DFT results

Within RPBE//r²SCAN+rVV10, the removal of one surface atom as CF4(g) on 4H-SiC(11-20), originally bare, with an adsorbed HF density of 14.9 nm⁻² (1.07 nm² surface cell) (remark: not checked against measurements; a rebuilt layer, which a real surface needn't reach; an upper bound) is found to have a removal energy at the easiest site found, with any ligands taken from the surface of 9.96 eV.
The band of the Hf-Cl stretch of Cl bonded to Hf (the lower in wavenumber of 2 such; one mode per cell) at the reacting site before the step O-H* + O-HfCl3* → (O)2HfCl2* + HCl (earlier: HfCl4 binds at O-H and loses Cl as HCl) on amorphous InGaZnO4 surface model (OH coverage = 6.9 nm⁻²) (cell area 1.2 nm²) was studied in r²SCAN+rVV10 (remark: not checked against measurements; one small patch, and a learned potential made the glass; less sure, as it couples to atoms that were held), where its IR intensity per cell with the field normal to the surface equals 3.7 km/mol.